First-principles data

r2SCAN gives ThOS (P4/nmm) a formation enthalpy of -3.36 eV atom⁻¹.
PBE predicts that RuLa2 (Fm-3m) has a calculated bandgap energy of 0.00 eV.
r2SCAN gives Hf2Ge3Sb (P2_1/m) a formation enthalpy of -0.42 eV atom⁻¹.
r2SCAN+rVV10 predicts that IrThCa (Cmcm) has a density ρ of 8.65 g/cm^3, an energy relative to competing phases of 28 meV atom⁻¹, a cohesive energy of the solid of 6.06 eV atom⁻¹ and a density of states at the Fermi level of 0.77 per eV per atom.
r2SCAN gives L12 Ni3Si a total magnetic moment per atom of 0.00 μB per atom.
r2SCAN gives a crystal of GaN with magnesium doping of 10^16.5 per cm³, thermally annealed at 800 °C following 1150 °C growth at anion share 0.8 under hydrogen at 10^−1 bar (remark: hydrogen from H2 or its compound with the anion, whichever gives it the lower chemical potential) an electronic chemical potential μe at T = 300 K of 0.230 eV.
r2SCAN gives WTi2C3 (C2/m) a formation enthalpy of -0.70 eV atom⁻¹.
PBE predicts that LiS (Fm-3m) has a total magnetic moment per atom of 0.00 μB per atom.
r2SCAN+rVV10 gives ULiTe2 (P-3m1) an elongation of the Wulff shape of 1, an ECS flatness of 1.4, an area-weighted mean surface energy from the Wulff construction of 0.57 J m-2, an E_form (5 nm NP) of -0.969 eV atom⁻¹ and an area fraction of {0001} facets in the Wulff shape of 14 %.
r2SCAN gives Cu5RbS3 (Pmma) a density ρ of 5.11 g/cm^3, an energy relative to competing phases of 18 meV atom⁻¹ and a cohesive energy of the solid of 3.69 eV atom⁻¹.
r2SCAN gives the (211) surface of CsCl-type IrGa (Pm-3m) a surface energy per unit area of 1.37 J m-2.
r2SCAN gives PtLa3Ge2 (201) (Pnma) a surface energy per unit area of 0.95 J m-2.
r2SCAN+rVV10 gives LaTeCl (001) (Pmmn) an ionization potential (IP) of 5.89 eV.
r2SCAN+rVV10 predicts that ThCaSi2 (Pmmn) has a total magnetic moment per atom of 0.00 μB per atom.
PBEsol gives ZnIrZr (Pnma) a cell volume per atom of 16.7 Å³ per atom.
vdW-DF-cx predicts that ordered ZnTe0.5Se0.5 (P-4m2) has a total magnetic moment per atom of 0.00 μB per atom.
r2SCAN+rVV10 predicts that CrBrCl2 (C2/m) (remark: the magnetic order is undecided) has a total magnetic moment per atom of 0.75 μB per atom.
r2SCAN+rVV10 gives Er3Sm2Na3Cl18 (Pm) a formation enthalpy of -2.53 eV atom⁻¹.
r2SCAN predicts that Sn2Pt5Rh (I4mm) has a formation enthalpy of -0.39 eV atom⁻¹.
r2SCAN+rVV10 gives Cd2PI (I-42d) a cell volume per atom of 31.6 Å³ per atom.
r2SCAN+rVV10 gives ZrTlTeSe (P3m1) a cell volume per atom of 29.8 Å³ per atom.
r2SCAN gives the (20-3) surface of Pb5Sn4Te10 (C2/m) a surface energy per unit area of 0.27 J m-2.
r2SCAN+rVV10 gives marcasite-type FeSe2 (Pnnm) a calculated bandgap energy of 0.79 eV. Experiment gives it a band gap of 0.9 eV.
PBE gives Zn2Th (10-11) (P6/mmm) a surface energy per unit area of 1.04 J m-2.